{"formula": "hydrogenated amorphous silicon, with 10% H (modelled as H12Si108)", "case": "one NH3 molecule, at one cell's lowest site, centred 2.58 Å from the nearest atom of the undisturbed glass, closest contact H to H 1.88 Å", "xc": "PBE0-D3(BJ) on r²SCAN+rVV10 geometries", "remark": "not checked against measurements; a learned potential made the glass; bonds of the glass change", "ΔE_sol (free gas → dissolved state, negative if exothermic) [eV]": -1.34}
{"formula": "CoSi", "sg": "#198", "case": "C at a vacancy trap on the Si sublattice, C uptake from CH4 with H2 evolution, at a site bordered by 7 Co, counting the cost of creating the vacancy by moving one Si to its elemental phase", "xc": "DFT-r2SCAN", "remark": "not checked against measurements", "dissolution energy neglecting zero-point vibrations [eV]": 5.41, "E_sol (with ZPE) [eV]": 4.80}
{"formula": "Mo", "sg": "#229", "case": "substitutional Ti atom (TiMo)", "xc": "DFT-r2SCAN", "remark": "not checked against measurements", "solution energy of Ti relative to bulk Ti [eV]": -0.91}
{"formula": "Cu", "sg": "#225", "case": "substitutional Ir atom (IrCu)", "xc": "RPBE on r²SCAN geometries", "remark": "not checked against measurements", "solution energy of Ir relative to bulk Ir [eV]": 0.33}
{"formula": "amorphous SiN:H containing 20 at.% hydrogen (modeled as Si44N62H26)", "case": "one N2 molecule, most stable location in one simulation box, center-to-nearest-atom distance in undisturbed glass: 3.15 Å, shortest contact: N···H 2.59 Å", "xc": "rev-vdW-DF2 on r²SCAN+rVV10 geometries", "remark": "not checked against measurements; the glass is a bond-switching model; for the intact gas, which may also react with the glass", "ΔE_sol (free gas → dissolved state, negative if exothermic) [eV]": -0.39}
{"formula": "organosilicate glass (SiCOH) with one methyl group to each Si (modelled as Si22C22O33H66)", "case": "one H2O molecule, at one cell's lowest site, centred 2.04 Å from the nearest atom of the undisturbed glass, closest contact H to O 1.90 Å", "xc": "r²SCAN+rVV10", "remark": "not checked against measurements; the glass is a bond-switching model", "ΔE_sol (free gas → dissolved state, negative if exothermic) [eV]": -0.57, "ZPE term in the dissolution energy [eV]": 0.10}
{"formula": "ZrC", "sg": "Fm-3m", "case": "Cu on C's site, rich limits set by the pure elements or spontaneous vacancies, ignoring other compounds", "xc": "PBEsol on r²SCAN geometries", "remark": "not checked against measurements", "defect formation energy of dissolved Cu, Zr-rich chemical potentials, bulk Cu reference [eV]": 1.87, "defect formation energy of dissolved Cu, C-rich chemical potentials, bulk Cu reference [eV]": 2.84}
{"formula": "CoSi2", "sg": "#225", "case": "Co-site Cu (CuCo), rich conditions defined by equilibrium with the elemental solids or by vacancy formation energies falling to zero, other intermetallic or compound phases disregarded", "xc": "PBEsol on r²SCAN geometries", "remark": "not checked against measurements", "defect formation energy of dissolved Cu, Co-rich chemical potentials, bulk Cu reference [eV]": 1.34, "defect formation energy of dissolved Cu, Si-rich chemical potentials, bulk Cu reference [eV]": -0.40}
{"formula": "CuAl2", "sg": "I4/mcm", "case": "Mo on Al's site", "xc": "optB86b-vdW on r²SCAN geometries", "remark": "not checked against measurements", "heat of solution of molybdenum (references: bulk Mo and bulk Al) [eV]": 0.88}
{"formula": "an extra Zn atom in fluorosilicate glass (SiOF) with 7% F", "case": "charge 0, mean over cells' lowest sites", "xc": "DD-PBE0 on r²SCAN geometries", "remark": "not checked against measurements; the glass is a bond-switching model", "solution energy (atomic Zn reference) [eV]": 0.16}
{"formula": "glassy SiO2 of low density", "case": "one Kr atom, most stable location in one simulation box, center-to-nearest-atom distance in undisturbed glass: 3.49 Å, shortest contact: Kr···O 3.51 Å", "xc": "r²SCAN on r²SCAN+rVV10 geometries", "remark": "not checked against measurements; the glass is a bond-switching model", "ΔE_sol (free gas → dissolved state, negative if exothermic) [eV]": -0.08}
{"formula": "TiAlN2", "sg": "I41/amd", "case": "Mn on N's site, an ordered alloy", "xc": "optB86b-vdW on r²SCAN geometries", "remark": "not checked against measurements", "E_sol(Mn) vs. bulk Mn and N2 [eV]": 8.48}